First-principles data

| Crystal | Space group | System | Theory | Remark | Result |
|---|---|---|---|---|---|
| Si2ON2 | Cmc2_1, No. 36 | rhodium atom occupying a silicon lattice site | HSE06 | - | zero-phonon line for electron capture in charge state 0 3.83 eV; relaxation energy for electron capture in charge state 0 0.99 eV; avg. phonon energy (e⁻ capture at q = 0) 88 meV; classical electron capture barrier for charge state 0 2.03 eV; free-to-bound emission peak (radiative electron capture, initial q = 0) 2.84 eV; 300 K emission peak width (FWHM) for capture of a CBM electron by the 0 charge state 0.72 eV |
| formation of CH* and NH* from CHNH* on (021)-oriented C49-TiSi2 with silicon termination (axis convention a < c < b) | - | - | r2SCAN+rVV10//rev-vdW-DF2 | not checked against measurements | ΔE of reaction with adsorbates at infinite separation -1.36 eV |
| Al-substituted rutile TiO2 (24-f.u. supercell, 2 Al_Ti, 1 oxygen vacancy) | - | energetically most favorable arrangement found, stress-free monoclinic cell (Cm), referred to ideal rutile axes with a ≤ b | PBEsol | not checked against measurements; functionals disagree on whether it's polar; the cell is polar, so this may be a frozen ferroelectric's response; undoped rutile TiO2 comes out much too soft; includes local shifts around the defects | P_ionic from formal oxidation states 3.0 μC/cm² |
| clean α-Al2O3(0001) surface | - | C atom (bonded to 2 F and 2 C; one of 4 alike) of intact adsorbed octafluorocyclobutane, at a coverage of 0.73/nm² | r2SCAN ΔSCF on r2SCAN+rVV10 geometries | its lab check passed, but had no case like this; less sure, as electrons probably drifted into a level that the hole pulls down | binding energy E_b of the carbon 1s level with respect to the vacuum level of the surface without adsorbates (calibrated to one measured line) 297.04 eV |
| an O vacancy in a stack of monoclinic HfO2(010) between Pt(111) electrodes | - | 7.1 Å from the electrode's outer plane at interface 1, in the monoclinic HfO2, at a site bonded to 3 Hf, 9.4×10¹³ per cm² | HSE06 | one site in one model; includes a false magnetism of the electrode | equilibrium defect charge state at the electrode's Fermi level 2 e; number of electrons transferred from the defect to the electrode (Bader) 0.82; shortest Hf–Hf interatomic distance across the vacancy 3.66 angstrom |
| gas-phase reaction ReBr2 → ReBr + Br | - | - | CCSD(T)//PBE0-D3(BJ) | a ground state's spin is unsure | BDE at 298 K 399.9 kJ/mol |
| Ag substituting for Al at the Σ5 (310)[001] symmetric tilt grain boundary in CsCl-type RuAl | - | 1.18 solute atoms per nm² | r2SCAN + Landauer transport | this method missed its lab check on pure metals' clean boundaries; may not be converged | solute-induced increase in specific grain boundary resistance 0.1 fΩ m²; resistance-area product 2.49 fΩ m²; mean reflection coefficient for electrons 76.5 %; Landauer conductance per unit area 0.3074 ×10¹⁵ S/m² |
| sphalerite-type AlN with Mg and Mo occupying 25% and 8.33% of the cation sublattice, respectively | - | zero stress, one Al32Mg12Mo4N48 special quasirandom structure (SQS) | PBEsol | not checked against measurements | ΔE vs. wurtzite (B4) 6.0 meV per formula unit |